We ran transition-state theory on optB88-vdW//r2SCAN+rVV10 on the reaction Hf(OiPr)4 → Hf(OiPr)3* + OiPr* (Hf(OiPr)4 = tetraisopropoxohafnium) at a full inhibitor layer of acetylacetone (enol) (bound by Hacac → C5H7O2* + ½ H2; 2.7 per nm²), less one molecule per cell, on bare Cu(111) slab (1.48 nm² periodic slab, gas held at 10 Pa) (remark: not checked against measurements; from a constrained structure, not a true saddle; the inhibitors move aside, over an unknown barrier; with estimated vibrations) and found that its Arrhenius activation energy for reaction from the adsorbed state (250 °C) is 0.89 eV, its decadic logarithm of the rate coefficient in s⁻¹ for reaction out of the adsorbed state at 250 °C is 4.5 and its log10 of the gross forward rate per site in s⁻¹ at 250 °C, not corrected for the reverse reaction is -0.9.
We ran transition-state theory on optB88-vdW//r2SCAN+rVV10 on the reaction O-H* + hexyne → O-(hexyne·H)* (hexyne = 3-hexyne) on methylated a-SiO2 (SiOCH model) with 2.8 Si-CH3 and 1.4 OH per nm² (1.45 nm² periodic slab, gas held at 10 Pa) (remark: r2SCAN+rVV10 missed its lab check on sticking probabilities; one patch of a glass that a learned potential made; the slab may have a lower form) and found that its Arrhenius activation energy for reaction from the adsorbed state (250 °C) is 1.78 eV, its decadic logarithm of the rate coefficient in s⁻¹ for reaction out of the adsorbed state at 250 °C is -5.6, its base-10 logarithm of the reverse rate coefficient in s⁻¹ at 250 °C is -11.0 and its log10 of the probability of reaction per gas-surface collision at 250 °C is -14.2.